{"formula": "orthorhombic Al3NiRh2Zr2Hf", "sg": "Amm2, orthorhombic", "xc": "MACE-MPA-0 (machine-learned potential)", "lowest optical phonon at the zone centre (negative if imaginary) [cm⁻¹]": 96.20}
{"formula": "tetragonal Mg3Zr4 intermetallic", "sg": "I4/mmm, tetragonal", "xc": "PET-MAD-S 1.6 (machine-learned potential)", "lowest optical phonon at the zone centre (negative if imaginary) [cm⁻¹]": 48.07}
{"formula": "cubic MgPtAgGa intermetallic", "sg": "F-43m, cubic", "xc": "PBEsol", "lowest optical phonon at the zone centre (negative if imaginary) [cm⁻¹]": 88.03}
{"formula": "hexagonal hafnium zirconium niobium nitride Hf2ZrNbN4", "sg": "P-6m2, hexagonal", "xc": "PBEsol", "lowest optical phonon at the zone centre (negative if imaginary) [cm⁻¹]": 89.03}